{"compound": "α-cristobalite SiO2(101) surface with 4.9 single silanol groups per nm²", "system": "band of the O-H stretch of hydrogen-bonded OH bonded to Si (one mode per cell) at the reacting site after the step Hf-O-H* + Ti(OMe)4 → Hf-O-Ti(OMe)3* + MeOH (earlier: HfCl4 binds at O-H and loses Cl as HCl, then H2O replaces the grafted group's Cl with OH, releasing HCl (three times)), computational cell 1.6 nm² in area", "method": "r2SCAN+rVV10", "remark": "such values missed their lab check in r2SCAN+rVV10; the product may have lower forms", "harmonic wavenumber [cm-1]": 3090, "harmonic wavenumber with D in place of H [cm-1]": 2262}
{"compound": "α-quartz GeO2", "space_group": "P3121", "system": "P on Ge's site next to Y on Ge's site, charge 0, C1 symmetry, local vibrational mode: the 3rd highest of 9, mainly a stretch of O-P", "method": "r2SCAN meta-GGA", "remark": "its lab check passed, but had no case like this; may lie within the host's longitudinal optical band", "harmonic wavenumber [cm-1]": 1037}
{"compound": "fully passivated Si(100)-2×1 with one NH2 on each dimer atom along one side of the row and one H on each along the other", "system": "band of the antisymmetric Hf-N stretch of N bonded to two C and Hf (mixed with the rock of CH3 bonded to C; rock of CH3 bonded to N; one mode per cell) at the reacting site after the step N-H* + Hf(NEtMe)4 → N-Hf(NEtMe)3* + HNEtMe, computational cell 1.2 nm² in area", "method": "DFT (PBEsol)", "remark": "the product may have lower forms", "harmonic wavenumber [cm-1]": 549}
{"compound": "wurtzite gallium(III) nitride", "system": "Mn_Ga-B_Ga complex, charge 0, C1 symmetry, local vibrational mode: the 2nd highest of 9", "method": "HSE06 at r2SCAN's lattice", "remark": "may lie within the host's longitudinal optical band", "harmonic wavenumber [cm-1]": 770}
{"compound": "(0001) face of beta-Si3N4 carrying 6.0 NH2 sites and 6.0 NH sites per nm²", "system": "band of the wag of CH2 bonded to two C (mixed with the bend of CH bonded to two C and Ru; the higher in wavenumber of 2 such; one mode per cell) at the reacting site after the step Ru(chd)(CO)3 → Ru(chd)(CO)2* + CO (chd = 1,3-cyclohexadiene), computational cell 1.5 nm² in area", "method": "rev-vdW-DF2", "remark": "such values missed their lab check in r2SCAN+rVV10; the product may have lower forms", "harmonic wavenumber [cm-1]": 1290}
{"compound": "amorphous InGaZnO4 with a surface OH density of 6.9 nm⁻²", "system": "band of the O-H stretch of OH bonded to Ga (one mode per cell) at the reacting site after the step O-AlCl2* + H2O → O-AlCl(OH)* + HCl (earlier: AlCl3 monomer binds at O-H and loses Cl as HCl), computational cell 1.2 nm² in area", "method": "DFT (PBEsol)", "remark": "such values missed their lab check in r2SCAN+rVV10; one small patch, and a learned potential made the glass; the product may have lower forms", "harmonic wavenumber [cm-1]": 3709}
{"compound": "clean monoclinic HfO2(-111) surface", "system": "band of the Si-O stretch of O bonded to two Hf and Si (mixed with the symmetric N-C stretch of CH3 bonded to N; one mode per cell) at the reacting site after the step SiMe2(NMe2)2 → SiMe2(NMe2)* + NMe2*, computational cell 1.3 nm² in area", "method": "r2SCAN+rVV10", "remark": "such values missed their lab check in r2SCAN+rVV10; the product may have lower forms", "harmonic wavenumber [cm-1]": 972}
{"compound": "adsorbate-free Ru(0001)", "system": "band of the symmetric C-H stretch of CH3 bonded to three Ru (one mode per cell) at the reacting site after the step AlMe2(OiPr) → AlMe(OiPr)* + Me*, computational cell 1.0 nm² in area", "method": "rev-vdW-DF2", "remark": "such values missed their lab check in r2SCAN+rVV10; the product may have lower forms", "harmonic wavenumber [cm-1]": 2683}